Compound  System  Functional  Remark  Result
an isolated pair of neutral S and Ti atoms  lowest electronic state found, classical scattering by the repulsive part of the potential, Ti striking S at rest, by laboratory energy  scalar-relativistic r2SCAN  not checked against measurements  S$_{n}$ at 249 eV 381 eV Å²; S$_{n}$ at 748 eV 685 eV Å²; S$_{n}$ at 2493 eV 1060 eV Å²; S$_{n}$ at 7479 eV 1410 eV Å²
isolated Ge⁰–Cd⁰ atom pair  lab energies for Ge on stationary Cd, classical scattering off the repulsive wall of the lowest electronic state found  scalar-relativistic r2SCAN  not checked against measurements  S$_{n}$ at 165 eV 352 eV Å²; S$_{n}$ at 494 eV 684 eV Å²; S$_{n}$ at 1646 eV 1250 eV Å²; S$_{n}$ at 4938 eV 1970 eV Å²
an isolated pair of neutral B and Cd atoms  lowest electronic state found, classical scattering by the repulsive part of the potential, B striking Cd at rest, by laboratory energy  scalar-relativistic r2SCAN  not checked against measurements  S$_{n}$ at 110 eV 43.5 eV Å²; S$_{n}$ at 329 eV 74.8 eV Å²; S$_{n}$ at 1096 eV 116 eV Å²; S$_{n}$ at 3288 eV 148 eV Å²
an isolated pair of neutral Sn and Ba atoms  lowest electronic state found, classical scattering by the repulsive part of the potential, Sn striking Ba at rest, by laboratory energy  scalar-relativistic r2SCAN  not checked against measurements  S$_{n}$ at 186 eV 566 eV Å²; S$_{n}$ at 559 eV 1060 eV Å²; S$_{n}$ at 1864 eV 1970 eV Å²; S$_{n}$ at 5593 eV 3150 eV Å²
isolated Al⁰–Rh⁰ atom pair  lab energies for Rh on stationary Al, classical scattering off the repulsive wall of the lowest electronic state found  scalar-relativistic r2SCAN  not checked against measurements  S$_{n}$ at 481 eV 564 eV Å²; S$_{n}$ at 1444 eV 1040 eV Å²; S$_{n}$ at 4814 eV 1720 eV Å²; S$_{n}$ at 14442 eV 2480 eV Å²
isolated Rh⁰–Au⁰ atom pair  lab energies for Au on stationary Rh, classical scattering off the repulsive wall of the lowest electronic state found  scalar-relativistic r2SCAN  not checked against measurements  S$_{n}$ at 291 eV 696 eV Å²; S$_{n}$ at 874 eV 1380 eV Å²; S$_{n}$ at 2914 eV 2700 eV Å²; S$_{n}$ at 8742 eV 4600 eV Å²
isolated Tc⁰–Au⁰ atom pair  lab energies for Tc on stationary Au, classical scattering off the repulsive wall of the lowest electronic state found  scalar-relativistic r2SCAN  not checked against measurements  S$_{n}$ at 150 eV 344 eV Å²; S$_{n}$ at 449 eV 682 eV Å²; S$_{n}$ at 1497 eV 1350 eV Å²; S$_{n}$ at 4491 eV 2280 eV Å²
isolated Y⁰–Cd⁰ atom pair  lab energies for Y on stationary Cd, classical scattering off the repulsive wall of the lowest electronic state found  scalar-relativistic r2SCAN  not checked against measurements  S$_{n}$ at 179 eV 447 eV Å²; S$_{n}$ at 537 eV 839 eV Å²; S$_{n}$ at 1791 eV 1590 eV Å²; S$_{n}$ at 5373 eV 2530 eV Å²
isolated Ni⁰–Cs⁰ atom pair  lab energies for Cs on stationary Ni, classical scattering off the repulsive wall of the lowest electronic state found  scalar-relativistic r2SCAN  not checked against measurements  S$_{n}$ at 326 eV 590 eV Å²; S$_{n}$ at 979 eV 1150 eV Å²; S$_{n}$ at 3264 eV 2170 eV Å²; S$_{n}$ at 9793 eV 3450 eV Å²
an isolated pair of neutral Na and Rb atoms  lowest electronic state found, classical scattering by the repulsive part of the potential, Na striking Rb at rest, by laboratory energy  scalar-relativistic r2SCAN  not checked against measurements  S$_{n}$ at 127 eV 146 eV Å²; S$_{n}$ at 381 eV 239 eV Å²; S$_{n}$ at 1269 eV 392 eV Å²; S$_{n}$ at 3807 eV 529 eV Å²
isolated V⁰–Tl⁰ atom pair  lab energies for Tl on stationary V, classical scattering off the repulsive wall of the lowest electronic state found  scalar-relativistic r2SCAN  not checked against measurements  S$_{n}$ at 501 eV 769 eV Å²; S$_{n}$ at 1504 eV 1420 eV Å²; S$_{n}$ at 5012 eV 2590 eV Å²; S$_{n}$ at 15036 eV 4200 eV Å²
an isolated pair of neutral B and Tl atoms  lowest electronic state found, classical scattering by the repulsive part of the potential, B striking Tl at rest, by laboratory energy  scalar-relativistic r2SCAN  not checked against measurements  S$_{n}$ at 105 eV 28.3 eV Å²; S$_{n}$ at 316 eV 49.1 eV Å²; S$_{n}$ at 1053 eV 79.1 eV Å²; S$_{n}$ at 3159 eV 107 eV Å²
isolated Si⁰–Tl⁰ atom pair  lab energies for Tl on stationary Si, classical scattering off the repulsive wall of the lowest electronic state found  scalar-relativistic r2SCAN  not checked against measurements  S$_{n}$ at 828 eV 733 eV Å²; S$_{n}$ at 2483 eV 1370 eV Å²; S$_{n}$ at 8277 eV 2410 eV Å²; S$_{n}$ at 24832 eV 3630 eV Å²
isolated H⁰–Fe⁰ atom pair  lab energies for H on stationary Fe, classical scattering off the repulsive wall of the lowest electronic state found  scalar-relativistic r2SCAN  not checked against measurements  S$_{n}$ at 102 eV 2.65 eV Å²; S$_{n}$ at 305 eV 3.71 eV Å²; S$_{n}$ at 1018 eV 4.28 eV Å²; S$_{n}$ at 3054 eV 3.69 eV Å²
an isolated pair of neutral Kr and Zr atoms  lowest electronic state found, classical scattering by the repulsive part of the potential, Zr striking Kr at rest, by laboratory energy  scalar-relativistic r2SCAN  not checked against measurements  S$_{n}$ at 209 eV 528 eV Å²; S$_{n}$ at 627 eV 956 eV Å²; S$_{n}$ at 2089 eV 1640 eV Å²; S$_{n}$ at 6266 eV 2590 eV Å²
isolated N⁰–Ba⁰ atom pair  lab energies for Ba on stationary N, classical scattering off the repulsive wall of the lowest electronic state found  scalar-relativistic r2SCAN  not checked against measurements  S$_{n}$ at 1080 eV 556 eV Å²; S$_{n}$ at 3241 eV 995 eV Å²; S$_{n}$ at 10804 eV 1580 eV Å²; S$_{n}$ at 32413 eV 2140 eV Å²